Computed values

* monoclinic BiAuO<sub>2</sub> in C2/m: GGA-PBEsol V/N 17.7 Å³/atom
* monoclinic AlB<sub>2</sub>N<sub>3</sub> in Cm, at 1.5 GPa: r2SCAN+rVV10 calculated band-gap energy 2.66 eV
* VCu3 in Pm-3m: GGA-PBEsol (remark: without LO-TO splitting) highest Γ-point phonon frequency 259 1/cm
* MgCuGaTe3 in Cm: B1WC calculated band-gap energy 1.27 eV
* tetragonal Zn<sub>2</sub>Rh<sub>4</sub>TiGe in P4/mmm, -1% biaxial strain in the (001) plane: r²SCAN (remark: doubtful: the k-mesh, or the interpolation on it, may be too coarse) lattice constant c 6.220 angstrom, minimum distance from Ti to its nearest neighbors 2.628 angstrom, maximum first-shell Ti–neighbour separation r<sub>max</sub> 2.628 angstrom, lattice strain Δd/d<sub>0</sub> of the (001) planes 1.341 %
* trigonal Cd<sub>6</sub>Zn<sub>2</sub>S<sub>7</sub>Se in P3m1: r²SCAN strong optical absorption onset E<sub>onset</sub> at 10 μm⁻¹ 3.288 eV, reflectivity R(λ = 589 nm) 19.40 %, real refractive index (589 nm) 2.561, imaginary refractive index (589 nm) 0.171, real refractive index (193 nm) 2.327, imaginary refractive index (193 nm) 1.417
* Ag4SiCO6 in Pm: OFR2 (remark: doubtful: the gap is so narrow that the bands may be crossed or inverted) calculated min. direct gap 0.852 eV
* trigonal FeBa<sub>3</sub>Sb<sub>2</sub>O<sub>6</sub> in P-3m1: r²SCAN DOS near E<sub>F</sub> (about ±0.4 eV) 0.313 states/eV per atom, spin polarization ratio near the Fermi energy -36.30 %, maximum local spin moment 3.762 μB
* trigonal SrSbAsO<sub>6</sub> in P-31m: AM05 (remark: doubtful) directionally averaged hole effective mass (harmonic mean) 4.351 m_0
* tetragonal Ag<sub>4</sub>HfSc<sub>3</sub> in P4/mmm: optPBE-vdW V/N 20.2 Å³/atom
* tetragonal Co<sub>2</sub>Y<sub>2</sub>LaB<sub>2</sub>O<sub>3</sub> in I4/mmm, -0.5% biaxial strain in the (001) plane: PET-OMat-S (machine-learned potential) V/N 12.5 Å³/atom
* monoclinic HgZnPb<sub>2</sub>Te<sub>4</sub> in P2/m, at 4.5 GPa: GAM DOS near E<sub>F</sub> (about ±0.2 eV) 0.255 states/eV per atom